| Crystal | Case | Theory | Remark | Energy relative to the bulk rutile (P42/mnm) phase and free NH3 at 0 K [meV per cation] | Energy of the crystal that it was cut from relative to the bulk rutile (P42/mnm) phase [meV per cation] |
|---|---|---|---|---|---|
| free-standing slab model of the anatase (I41/amd) TiO2 (100) surface containing 8 cation layers | 2 adsorbed NH3 per face in a 2×1 cell (72 Å²) | r2SCAN+rVV10 | not checked against measurements; these methods wrongly put other TiO2 phases below rutile | 153.9 | -4.3 |